According to PBEsol, a neutral germanium-on-iron antisite (site 2 of 2) in Fe6GeMn (P-6m2, No. 187) (24-atom simulation cell) (remark: doubtful) has a DOS near E_F (about ±0.4 eV) of 1.037 states/eV per atom, a spin polarization near the Fermi level of -13.08 %, a total magnetization of the cell of 13.93 Bohr magnetons and a maximum site-projected spin moment of 2.273 Bohr magnetons.

According to r2SCAN, a neutral hydrogen interstitial defect in AlSi2Sr (P-3m1, No. 164) (32-atom simulation cell) has a DOS near E_F (about ±0.4 eV) of 0.167 states/eV per atom.

According to r2SCAN, NiAs-type CuSn has a DOS near E_F (about ±0.4 eV) of 0.308 states/eV per atom.

At the rev-vdW-DF2 level, InNbPt6 (P4/mmm, No. 123) shows a DOS near E_F (about ±0.4 eV) of 0.414 states/eV per atom.

At the r2SCAN level, NdNi2B2C (I4/mmm) (remark: doubtful: the cells may be in different spin or electronic states, so their differences needn't come from the stated change) shows a DOS near E_F (about ±0.4 eV) of 0.715 states/eV per atom and a spin polarization near the Fermi level of 48.41 %.

According to SCAN, a neutral magnesium-on-indium antisite in InMg5 (Cmmm, No. 65) (36-atom simulation cell) has a DOS near E_F (about ±0.4 eV) of 0.435 states/eV per atom.

At the r2SCAN+D3(BJ)+SOC level, Pt4Ta (C2/m, No. 12) shows a DOS near E_F (about ±0.4 eV) of 0.882 states/eV per atom.

According to GAM, magnesium on the titanium site in GeMn2Ti (Fm-3m, No. 225) (on 1 of 8 sublattice sites) (remark: doubtful) has a DOS near E_F (about ±0.4 eV) of 0.676 states/eV per atom, a spin polarization near the Fermi level of -23.41 %, a total magnetization of the cell of 41.62 Bohr magnetons and a maximum site-projected spin moment of 3.223 Bohr magnetons.

According to HISS, a neutral titanium vacancy defect (13-fold site) in Al2PTi6 (P-62m, No. 189) (54-atom simulation cell) has a DOS near E_F (about ±0.4 eV) of 0.520 states/eV per atom.

According to r2SCAN, La8AsP2NS3 (C2/m) has a DOS near E_F (about ±0.4 eV) of 0.601 states/eV per atom and an excess enthalpy over a mechanical mixture of R-3m La8P3NS3 and R-3m La8As3NS3 of 1.449 meV/atom.

According to rev-vdW-DF2, rocksalt titanium carbide (Fm-3m, No. 225) has a DOS near E_F (about ±0.4 eV) of 0.163 states/eV per atom.

According to HISS, a neutral titanium vacancy defect (next to 5 C and 1 N) in C2NNbTi2 (I4mm, No. 107) (30-atom simulation cell) has a DOS near E_F (about ±0.4 eV) of 0.207 states/eV per atom.

At the r2SCAN+SOC level, Al2In2N3Sb (Pm, No. 6) shows a DOS near E_F (about ±0.4 eV) of 0.124 states/eV per atom.

At the PBEsol level, AuNi4Sc (F-43m, No. 216) shows a DOS near E_F (about ±0.4 eV) of 1.112 states/eV per atom, a G_H of 90.69 GPa, a Young's modulus (Voigt–Reuss–Hill average) of 234.3 GPa, an elastic stiffness constant C11 of 295.0 GPa, an elastic stiffness constant C12 of 133.8 GPa and an elastic stiffness constant C44 of 98.12 GPa.

According to r2SCAN, a neutral W vacancy in TaW2 (I4/mmm) (27-atom cell) has a DOS near E_F (about ±0.4 eV) of 0.484 states/eV per atom.

At the r2SCAN level, LaPtSi2 (Cmcm) shows a DOS near E_F (about ±0.4 eV) of 0.344 states/eV per atom.